Formula	Space group	Case	Functional	Remark	Result
Mo	Im-3m	C migration by the interstitial mechanism, path: the lowest for long-range travel	DFT-PBEsol	this method missed its lab check	lowest eigenvalue of the saddle-point elastic dipole tensor relative to the orientation-averaged ground state (positive for lattice expansion) -7.7 eV; middle principal value of the elastic dipole difference between the transition state and the orientational average of the ground state, positive for expansion 6.3 eV; largest principal value of the saddle-point elastic dipole tensor relative to the orientationally averaged ground-state dipole tensor (positive for lattice expansion) 6.3 eV
a-In-Zn-O (cation ratio In:Zn = 1:1)	-	In atom (bonded to 6 O; to 5 O without the defect; 2.55 Å from the defect) at interstitial H (charge -1; as a hydroxyl; nearest metals Zn at 2.2 Å, Zn at 2.4 Å, In at 2.6 Å, In at 2.6 Å and In at 2.7 Å)	DFT (r2SCAN)	such values missed their lab check, which had only other elements; a learned potential made the glass; metals trap two of the electrons, and in HSE06 such forms are almost never as stable as charge +1; includes a lasting rearrangement of the glass; the sign means little, as η is near 1	¹¹⁵In quadrupole coupling C_Q (eQV_zz/h) 125 MHz; η (EFG) 0.90
a parallel bilayer of BN in Ab Ab stacking	-	at +2% biaxial strain, sites lettered from the bottom, anions in capitals	HSE06-D3(BJ) on r2SCAN+rVV10 geometries	not checked against measurements; sensitive to the layer spacing, which this method didn't relax	energy relative to Ab Bc stacking 23.08 meV per unit cell
α-quartz SiO2(0001) with 9.7 geminal silanols per nm²	-	Al atom (bonded to O and 2 C, and to O of the surface) of intact adsorbed AlMe2(OiPr), coverage 0.70 per nm²	r2SCAN ΔSCF on r2SCAN+rVV10 geometries	not checked against measurements	Al 2p3/2 XPS chemical shift with respect to Al bound to O and 2 C in gas-phase dimethylaluminium isopropoxide -0.90 eV; initial-state part of the Al 2p3/2 shift (relative to Al bonded to O and 2 C in gaseous AlMe2(OiPr)) -0.12 eV; final-state (screening) part of the Al 2p3/2 shift (relative to Al bonded to O and 2 C in gaseous AlMe2(OiPr)) -0.78 eV